| compound | system | functional | remark | defect-induced initial-state Si 2p core-level shift for one atom 1.3 Å from the defect center [eV] | defect-induced initial-state Si 2p core-level shift for one atom 1.4 Å from the defect center [eV] | defect-induced initial-state O 1s core-level shift for one atom 2.2 Å from the defect center [eV] | defect-induced initial-state O 1s core-level shift for one atom 2.3 Å from the defect center [eV] | mean initial-state O 1s core-level shift (CLS) in binding energy due to the defect for 2 atoms at 2.4 Å from its centre [eV] | defect-induced initial-state O 1s core-level shift for one atom 2.5 Å from the defect center [eV] |
|---|---|---|---|---|---|---|---|---|---|
| GaN(1-100)–SiO2 interface structure | O vacancy (charge 0; 5.5 Å into the amorphous SiO2 from the interface; nearest its centre are Si at 1.3 Å, Si at 1.4 Å and O at 2.2 Å) in a stack | PBEsol on HSE06 geometries | atoms' shifts narrowly missed their lab check; one small model of the interface | -0.01 | 0.00 | 0.20 | 0.07 | 0.07 | 0.05 |